First-principles data

PBEsol on HSE06 geometries predicts that a C vacancy (charge +1; spin moment 1 μB; 2.2 Å into the 4H-SiC from the interface; nearest its centre are O at 0.3 Å, Si at 1.9 Å and Si at 1.9 Å) in a stack of SiO2 on 4H-SiC(11-20) (remark: atoms' shifts narrowly missed their lab check; one small model of the interface; atoms move off their sites) has a change in C 1s binding energy on introducing the defect (initial-state model, 2-atom average for the lower-valued of 2 kinds of site 3.0 Å from the defect centre) of 0.65 eV, a defect-induced initial-state C 1s binding-energy shift for one atom 3.0 Å from the defect center (higher-valued of 2 site types at that distance) of 0.73 eV, an initial-state contribution to the defect-induced Si 2p binding-energy shift of an atom 3.0 Å from the defect's center of 0.31 eV, an initial-state contribution to the defect-induced Si 2p binding-energy shift of an atom 3.1 Å from the defect's center of 0.71 eV, a change in C 1s binding energy on introducing the defect (initial-state model, 3-atom average for the lower-valued of 2 kinds of site 3.1 Å from the defect centre) of 0.46 eV and a defect-induced initial-state C 1s binding-energy shift for one atom 3.1 Å from the defect center (higher-valued of 2 site types at that distance) of 0.59 eV.